When ZnZr3 (P4/mmm, tetragonal) is calculated with DFT-PBEsol, the volume is 20.2 Å3/atom.
We ran Boltzmann equation in r²SCAN+rVV10 on Al4As5Ga (P3m1, trigonal) (temperature: 300) and found that its r²SCAN+rVV10 κ_l,avg at T = 300 K is 45.8 W/(m·K), its lowest principal lattice thermal conductivity at 300 K from the phonon Boltzmann equation with r2SCAN force constants is 29.50 W/(m·K), its max/min LTC anisotropy at 300 K (DFT-r2SCAN + BTE) is 1.83, its mean relative phonon linewidth at 300 K (BTE, r2SCAN) is 0.29 % and its proportion of κ_L due to wave-like phonon tunnelling at 300 K (Boltzmann equation, r2SCAN) is 0.17 %.
We ran r²SCAN+rVV10 on AuKRbSb (Pmmn, orthorhombic) and found that its E_f is -0.57 eV/atom.
When AsSr (P-62m, hexagonal) (temperature: 300, grain: 50) is calculated with Boltzmann equation in PET-MAD, on a structure that the potential relaxed and DFT didn't, the coherence (tunnelling) conductivity normalised to total κ_L at 300 K (BTE, MLIP force constants) is 6.49 %, the relative contribution of four-phonon processes to the scattering of heat-carrying modes at 300 K, from the Boltzmann transport equation with a machine-learned potential is 6.9 %, the mean free path above which phonons carry half of the heat at 300 K (Boltzmann transport, machine-learned potential) is 21.7 nm, the κ_lat (a axis, 300 K, MLIP-BTE) is 3.36 W/(m·K), the BTE-calculated LTC along the b axis at 300 K using a machine-learning force field (MLFF) is 3.36 W/(m·K) and the c-axis lattice thermal conductivity at 300 K from the Boltzmann transport equation with a machine-learned potential is 3.56 W/(m·K).
When Zr3Os2AuSb3 (Imm2) is calculated with DFT-PBEsol, the theoretical smallest direct gap is 1.16 eV.
We ran Boltzmann equation in PET-MAD, on a structure that the potential relaxed and DFT didn't on Cu2LaO4 (Cmmm, orthorhombic) (temperature: 300) and found that its coherence (tunnelling) conductivity normalised to total κ_L at 300 K (BTE, MLIP force constants) is 2.65 %, its relative contribution of four-phonon processes to the scattering of heat-carrying modes at 300 K, from the Boltzmann transport equation with a machine-learned potential is 5.8 %, its mean free path above which phonons carry half of the heat at 300 K (Boltzmann transport, machine-learned potential) is 24.6 nm, its κ_lat (a axis, 300 K, MLIP-BTE) is 14.94 W/(m·K), its BTE-calculated LTC along the b axis at 300 K using a machine-learning force field (MLFF) is 7.35 W/(m·K) and its c-axis lattice thermal conductivity at 300 K from the Boltzmann transport equation with a machine-learned potential is 6.55 W/(m·K).
When Cr2Ni2O9Ti2 (P-3c1, trigonal) is calculated with r²SCAN+U, the largest atomic magnetic moment is 2.39 Bohr magnetons, the net magnetization is 0.00 T and the FM stabilisation energy against the most favourable competing order is -36 meV per magnetic atom.
We ran DFT (r2SCAN) on Cs2MnWN4 (Cm) and found that its volume is 19.0 Å3/atom.
We ran DFT (r2SCAN) on CsN6ReSiW (I4_1/a, tetragonal) and found that its E_f is -0.52 eV/atom.
We ran r²SCAN+D4 on tetragonal scheelite BiO4V (I4_1/a, tetragonal) and found that its shear modulus μ is 49 GPa and its Young's modulus of elasticity is 132 GPa.
When BeGeHTb (P4/nmm, tetragonal) is calculated with DFT (r2SCAN), the B_0 is 93 GPa.
When SrSn4Te5 (I4) is calculated with r²SCAN+rVV10, the volume is 33.1 Å3/atom.
We ran DFT (r2SCAN) on the (12-32) surface of S7V4 (P-3, trigonal) and found that its WF is 5.54 eV.
We ran DFT (r2SCAN) on BaSi2 (P6/mmm, hexagonal) and found that its square root of the Fermi-surface average of v_F² is 6.60 10⁵ m/s, its plasma frequency along the a axis is 6.17 eV, its plasma energy along the b direction is 6.17 eV and its Drude plasma frequency for E ∥ c is 2.96 eV.
When Ir2Se4Zn (Fd-3m, cubic) (temperature: 300) is calculated with derived from AMSET without the carriers' screening of phonons (r²SCAN's bands fitted to HSE06's, with spin-orbit coupling), and from the phonons' Boltzmann equation (r²SCAN+rVV10), the peak n-type ZT at 600 K with the lattice thermal conductivity scaled from 300 K is 0.52.
We ran r²SCAN+U, of the electrons alone, at long wavelengths on O7TiV2 (C2, monoclinic) and found that its Δn is 0.224 and its index of refraction is 2.187.
We ran DFT (r2SCAN) on Ca2MgN2 (P21/c) and found that its lattice thermal conductivity along the most conductive direction at 300 K (BTE, r2SCAN) is 8.59 W/(m·K).
When GeMg3N4Sr (P4_2/m, tetragonal) is calculated with DFT (r2SCAN), the mass density is 4.10 g/cc, the ΔE vs. competing phases is 7 meV atom⁻¹ and the atomisation energy per atom is 4.22 eV/atom.
We ran hybrid DFT (HSE06) on GeSi3 (Pna2_1, orthorhombic) and found that its highest principal lattice thermal conductivity at 300 K from the Peierls–Boltzmann equation with the HSE06 hybrid functional is 68.55 W/(m·K).
We ran r²SCAN+rVV10 on Tl3InSe3 (P-1) and found that its mass density is 7.64 g/cc, its ΔE vs. competing phases is 18 meV atom⁻¹ and its atomisation energy per atom is 3.09 eV/atom.
We ran DFT (r2SCAN) on As3Se2 (R-3m, rhombohedral) and found that its ρ_ph(300 K) along the best-conducting direction (r2SCAN, SOC-corrected where applicable) is 57.06 μΩ cm.
We ran strained cells' stresses (r²SCAN) on BaCu2Te4Ti (P3_121, trigonal) (temperature: 600, bands: hse06, carriers: electrons, doping: 19) and found that its input longitudinal modulus for the AMSET calculation is 60 GPa.
When Cl2HNa (R-3m, rhombohedral) is calculated with r²SCAN+rVV10, the volume is 22.1 Å3/atom.
When HfSc2Ti6 (P6/mmm, hexagonal) is calculated with DFT (r2SCAN), the square root of the Fermi-surface average of v_F² is 2.76 10⁵ m/s, the plasma frequency along the a axis is 2.28 eV, the plasma energy along the b direction is 2.28 eV and the Drude plasma frequency for E ∥ c is 3.18 eV.
We ran DFT (r2SCAN) on O3RhSc (R-3, rhombohedral) and found that its volume is 11.1 Å3/atom.
We ran r²SCAN+rVV10 on pyrite-type Se2Zn and found that its total magnetic moment per atom is 0.00 μB per atom.
When AlN (P6_3mc, hexagonal) is calculated with DFT (r2SCAN), the shear modulus μ is 55 GPa and the Young's modulus of elasticity is 133 GPa. As measured, AlN (hexagonal, P63mc) has a Young's modulus of 350 GPa (ceramic, approximate). As measured, AlN (wurtzite, P63mc) has a shear modulus of 154 GPa (single crystal, indentation).
We ran strained cells' levels (r²SCAN, without spin-orbit coupling) on BaBiCdNa (F-43m, cubic) (temperature: 300, bands: hse06, carriers: holes, doping: 19) and found that its deformation potential constant for holes is 0.8 eV.
When BiTe3Y (Fddd, orthorhombic) (temperature: 600, bands: hse06, carriers: holes, doping: 19) is calculated with AMSET without the carriers' screening of phonons (r²SCAN's bands fitted to HSE06's, with spin-orbit coupling), the AMSET-calculated hole mobility μ_h at 600 K is 27 cm²/(V s), the AMSET hole mobility along the second-best axis at 600 K is 26 cm²/(V s), the Fröhlich scattering fraction for holes in the impurity-free crystal at 600 K is 99 %, the inverse hole lifetime due to polar phonons in the impurity-free crystal at 600 K is 166.6 per ps, the AMSET-calculated mobility at 600 K for a hole concentration of 10¹⁹ cm⁻³ is 25 cm²/(V s) and the p-type conductivity at p = 10¹⁹ cm⁻³ and 600 K (AMSET) is 41 S/cm.
When N2ScTi (P6_3/mmc, hexagonal) is calculated with DFT (r2SCAN), the theoretical bandgap is 0.00 eV.
When marcasite-type As2Os (carriers: electrons) is calculated with a model fitted to full electron-phonon transport (PBEsol, on bands fitted to HSE06's, with spin-orbit coupling), the peak directionally averaged thermoelectric power factor for electrons, predicted by a model fit to full matrix elements is 15 μW/(cm K²).
We ran anisotropic Eliashberg theory in r²SCAN on In3S4 (Cmmm) and found that its anisotropic Eliashberg T_c (r2SCAN) is 0.2 K.